Calculated properties

LAK on r2SCAN geometries run on amorphous InGaZnO4, O atom (neighbours Ga at 1.84 Å (which has 4 O), In at 2.17 Å (6 O), In at 2.21 Å (4 O); 2.61 Å from the defect) at an O vacancy (charge +1; the missing O was bonded to 3 In and 1 Ga; nearest metals In at 2.0 Å, In at 2.1 Å, In at 2.4 Å, Ga at 2.4 Å and Ga at 2.9 Å) (remark: not checked against measurements; a learned potential made the glass; this form is never the stable one in HSE06) finished: isotropic component of the ¹⁷O hyperfine tensor = -56.3 MHz, oxygen-17 principal hyperfine parameter A of smallest magnitude = -46.7 MHz, ¹⁷O HFC tensor principal value of intermediate magnitude = -47.0 MHz, ¹⁷O hyperfine tensor eigenvalue of greatest magnitude = -75.3 MHz
r2SCAN-D4//PBE0-D3(BJ) run on gas-phase reaction In(CF3)Cl2 → In(CF3)Cl + Cl (remark: not checked against measurements) finished: bond dissociation enthalpy at 298 K = 358.1 kJ/mol